Computed values

## amorphous gallium zinc oxide (Ga:Zn = 5:1 in atomic ratio) with interstitial oxygen, site hosting a peroxo group at defect charge 0, one O having Ga and Zn neighbors at 2.00 and 2.32 Å respectively, its partner two Ga at 1.89 and 1.93 Å
HISS results
remark: a learned potential made the glass; not checked against measurements, and a related check on crystals missed; a single hole may be bound too weakly; one site in one model
E$_c$ − ε(-1/0): 2.17 eV
E$_c$ − ε(-2/-1): 2.51 eV
acceptor ionization energy (-1/0): 2.09 eV
ε(-2/-1) − E$_v$: 1.74 eV

## 3R-MoS$_2$ (R3m), Mo-site Zn
DD-RSH-CAM results
E$_c$ − ε(-2/-1): 0.47 eV

## interstitial O in amorphous InGaZnO4 of low density (4.75 g/cm³), at a site where it rests at charge 0 as a peroxide ion, with O bonded to Zn at 1.96 Å, Ga at 2.13 Å, and O bonded to Zn at 2.02 Å, In at 2.16 Å
HSE06 results
remark: a learned potential made the glass; not checked against measurements, and a related check on crystals missed; a single hole may be bound too weakly; one site in one model; a lower form of another sort isn't counted
E$_c$ − ε(-2/-1): 1.60 eV
ε(-2/-1) − E$_v$: 1.11 eV